r2SCAN meta-GGA gives a substitutional nitrogen impurity (N_O) in amorphous In-Ga-Zn-O of composition In:Ga:Zn = 5:1:3 (charge -1, as a nitride ion, with N bonded to Zn at 1.87 Å, Zn at 1.93 Å, In at 2.11 Å, In at 2.15 Å) (remark: a learned potential made the glass) a highest harmonic wavenumber of the defect's atoms, with the host held of 711 cm-1 and a Bader charge of that N of -1.51 e.
ωB97M-V//r²SCAN+rVV10 gives the etch reaction ZrF4(s) + CO(g) → ZrF4(CO)(g) of solid ZrF4 (C2/c) (remark: only r2SCAN+rVV10 has a lab check's verdict) an overall reaction energy per atom removed of 2.32 eV.
GGA-PBEsol gives cluster of 5 Pt atoms on Ir(111) (lowest form found, unreacted with the surface) (remark: the same calculation in r2SCAN+rVV10 missed its lab check; a larger cell may hold a lower, longer shape; the program warned about an electronic state) a binding energy per atom against free atoms (positive if bound) of 5.90 eV.
CCSD(T)//ωB97X-D3(BJ) gives the formation of Ga(SiCl2CH3)(CH3)2 from Ga(CH3)3 and SiCl2 via gas-phase insertion a reaction enthalpy at 298 K of -175.4 kJ/mol.
HSE06 hybrid DFT gives O-vacancy defect near the interface of an amorphous SiO2 film on amorphous InGaZnO4 (model #2) (5.3 Å into the amorphous SiO2 from interface 2, total charge +1, reaction: among the atoms of Si-H-Si, a step that breaks O-Si and Si-H and forms Si-Si and O-H) (remark: one path at one site in one model; an end point may not be fully relaxed; may include a change elsewhere in the stack; the path dips below its start; the products have a lower arrangement; not checked against measurements) a reaction energy (final less initial state) of 1.29 eV.
HSE06 on r²SCAN geometries predicts that an O atom (bonded to 4 In; 3.34 Å from the defect) at interstitial H (charge -1; as a hydroxyl; nearest metals Zn at 2.5 Å, Zn at 2.6 Å, In at 2.6 Å, In at 2.8 Å and Ga at 2.8 Å) in amorphous phase of In-Ga-Zn-O with 2:1:1 cation stoichiometry (remark: such values missed their lab check; a learned potential made the glass; metals trap two of the electrons, and in HSE06 such forms are almost never as stable as charge +1; includes a lasting rearrangement of the glass; the sign means little, as η is near 1) has a quadrupole coupling C_Q of ¹⁷O of 3.18 MHz.
PBEsol ΔSCF on r²SCAN+rVV10 geometries predicts that a Si atom (bonded to 3 H and N, and to Si and Ti of the surface) of intact adsorbed trisilylamine on clean C54 TiSi2(001) surface (coverage 0.64 per nm²) (remark: not checked against measurements; the thin slab distorts; the surface is metastable, as it has a lower form; at best metastable, as a reacted form is lower; a bond of the surface opens) has a core-level Si 2p3/2 binding-energy shift (relative to Si bonded to 3 H and N in gaseous SiH3(NSi2H6), after adding the adsorbate-free surface's work function) of -2.68 eV.
PBEsol on HSE06 geometries gives Ge replacing Si neighboring C replacing N in β-Si3N4 (P63/m, No. 176) (charge 0, spin 1/2, on the N site with 3 Si at a mean 1.73 Å, about Cs symmetry, nucleus: Ge with 3 N at 1.82 Å and 1 C at 1.86 Å, part of the defect, 1.86 Å from the atom with the most spin) a quadrupole coupling eQVzz/h of ⁷³Ge of 39.6 MHz and a net spin on the atom (in its Voronoi cell) of 0.010 electrons.
ωB97M-V//PBE0-D3(BJ) predicts that the gas-phase reaction Si2H6 → SiH4 + SiH2 (remark: this method missed its lab check) has a reaction enthalpy at 298 K of 217.2 kJ/mol.
one-shot HSE06 on r²SCAN+rVV10 orbitals and geometries predicts that an unsupported 6-cation-layer ZrO2 (001) slab cleaved from the antipolar Pbca phase (indexed on a 10.1 × 5.3 × 5.1 Å cell, at -3% biaxial strain, bare) (remark: not checked against measurements) has a surface energy (mean of both faces, relative to the equally strained crystal) of 1.7 J/m², an energy relative to the bulk monoclinic (P21/c) phase without strain of 573.5 meV per cation and an energy of the equally strained crystal that it was cut from relative to the bulk monoclinic (P21/c) phase without strain of 139.6 meV per cation.
GGA-PBEsol predicts that randomly placed V atoms on Al sites in Al3V (I4/mmm) (D022 structure, 6.2 per 100 lattice sites, or 8% of the Al sites, begun with parallel moments) has a typical distance from V to the nearest V of 2.69 Å, a typical distance from V to the nearest Al of 2.63 Å and a typical distance from Al to the nearest Al of 2.65 Å.
rev-vdW-DF2 predicts that the reaction IrCl2* + H* → IrCl* + HCl* on Si-terminated IrSi(011) (axes b < a < c) has a Ir-Cl distance in the transition state (breaking bond) of 3.58 Å, a Cl-H distance in the transition state (forming bond) of 1.51 Å, a magnitude of the transition state's imaginary frequency (rigid slab) of 376 cm-1, a net Bader charge on the adsorbate in the transition state of -1.09 e and a zero-point correction to the forward barrier of -0.09 eV.
r²SCAN+rVV10 predicts that the band of the O-H stretch of hydrogen-bonded OH bonded to two Hf (one mode per cell) at the reacting site after the step O-H* + O-HfCl3* → (O)2HfCl2* + HCl (earlier: HfCl4 binds at O-H and loses Cl as HCl) on hydroxylated monoclinic HfO2(-111), with 2.3 terminal OH and 2.3 bridging OH per nm² (1.3 nm² cell) (remark: such values missed their lab check in r2SCAN+rVV10; the product may have lower forms; rough for a hydrogen-bonded group) has an anharmonic wavenumber (Morse estimate) of 2831 cm-1.
GGA-PBEsol predicts that TaPt2 (Cmcm) (r2SCAN structure, axes c < b < a) has a mean Fermi velocity of 5.69 ×10⁵ m/s.
r2SCAN meta-GGA gives Sb on S's site at the I2 stacking fault on (0001) in CdS (P63mc) (charge -1) a Bader charge of Sb (on the site nearest the fault plane) of -0.53 e, a distance from Sb to its nearest atom (on the site nearest the fault plane) of 2.68 Å, a Bader charge of Sb (far from the fault) of -0.55 e and a distance from Sb to its nearest atom (far from the fault) of 2.681 Å.
LAK predicts that LaAuSb (P63/mmc, No. 194) (r2SCAN structure) (remark: without dispersion, so weakly bound layers or chains may lie too far apart; its Fermi surface is small, so slight doping could change this greatly) has a mean Fermi velocity of 4.57 ×10⁵ m/s.